## ordered Zn0.5Hg0.5Se (No. 11)
r2SCAN+rVV10 results
cell volume per atom: 25.8 Å3/atom